DFT results

Calculations on N diffusion along the Σ9 (221)[1-10] symmetric tilt grain boundary in fcc Rh with DFT (r2SCAN) (remark: this method missed its lab check) yield a nitrogen interstitial migration energy in the [1-10] direction of 0.67 eV and a nitrogen interstitial migration energy in the [11-4] direction of 1.54 eV.

Calculations on an O atom (bonded to 1 In, 2 Ga and 1 Zn; to 1 In, 1 Ga and 2 Zn without the defect; 2.77 Å from the defect) at interstitial H (charge -1; as a hydroxyl; nearest metals Zn at 2.3 Å, Zn at 2.4 Å, In at 2.6 Å, Ga at 2.6 Å and Ga at 2.7 Å) in amorphous In-Ga-Zn oxide (In:Ga:Zn = 2:3:1) with LAK on r²SCAN geometries (remark: such values missed their lab check; a learned potential made the glass; metals trap two of the electrons, and in HSE06 such forms are almost never as stable as charge +1; includes a lasting rearrangement of the glass) yield a ¹⁷O quadrupolar coupling constant C_Q of 2.20 MHz.

Calculations on an O atom (bonded to 4 Hf at 2.10 to 2.50 Å; 5.2 Å from the defect's centre; 3.1 Å into the amorphous HfO2 from the SiO2/HfO2 interface nearest the channel's upper face) at an O vacancy (charge 0; 4.5 Å into the amorphous HfO2 from the SiO2/HfO2 interface nearest the channel's upper face) in a stack of HfO2/SiO2 gate stack on Si(001) with r²SCAN ΔSCF on HSE06 geometries (remark: atoms' shifts narrowly missed their lab check; one small model of the interface; a final state kept from drawing electrons into an empty level; includes this model's interface dipole) yield a shift in the oxygen 1s binding energy from its average in the interior of the amorphous SiO2 on the channel's upper face in the structure without the defect of -1.72 eV.

With DD-PBE0 on HSE06 geometries, we obtain for the Mg_Si-C_N complex in β-Si3N4 (charge 0, spin 1/2, on the N site with 3 Si at a mean 1.73 Å, about C1 symmetry, nucleus: Si with 4 N at 1.71 to 1.89 Å, 2.68 Å from the atom with the most spin) (remark: the isotropic part lacks core polarization) a ²⁹Si isotropic hf coupling (Axx + Ayy + Azz)/3 of -18.3 MHz and an anisotropic ²⁹Si hyperfine constant b (A∥ = a + 2b) of -2.09 MHz.